Computed values

[transition-state theory on optB88-vdW//r2SCAN+rVV10] bare Mo(110), reaction Mo(cht)(CO)3 → Mo(cht)(CO)2* + CO* (Mo(cht)(CO)3 = tricarbonyl(cycloheptatriene)molybdenum) at a full inhibitor layer of acetic acid (bound by AcOH → C2H3O* + O* + ½ H2; 3.9 per nm²), less one molecule per cell,, 1.54 nm² cell, gas at 10 Pa (remark: not checked against measurements; a higher saddle may lie on the way; the product can fall back, so it assumes a further step that takes 1 s; with estimated vibrations): log10 of the site-normalised net rate (s⁻¹) at 150 °C, parallel reactions not considered = 0.3, log10 of the site-normalised net rate (s⁻¹) at 250 °C, parallel reactions not considered = -1.6, log10 of the site-normalised net rate (s⁻¹) at 350 °C, parallel reactions not considered = -4.1
[transition-state theory on ωB97M-V//r2SCAN+rVV10 (no better than guessing on published processes)] a-Si3N4 with 4.3×10¹⁴ cm⁻² NH2 and 4.3×10¹⁴ cm⁻² NH versus a-SiO2 with 4.1×10¹⁴ cm⁻² OH, initial uptake of bis(2,4-dimethylpentadienyl)ruthenium with no inhibitor, p_precursor = 10 Pa (remark: r2SCAN+rVV10 missed its lab check on sticking probabilities; first steps on ideal surfaces, not a film's selectivity; one patch of a glass that a learned potential made; the limits are for a further step that takes 1 s or no time; the slab has a lower form; this approach missed its lab check on selectivity; uptake on Si3N4 may be too high; uptake on SiO2 is rough): lower limit of log10(uptake rate on Si3N4 / uptake rate on SiO2) at 150 °C = -13.0, upper end of the estimated range of log10 of the Si3N4-to-SiO2 uptake rate ratio at 150 °C = -4.0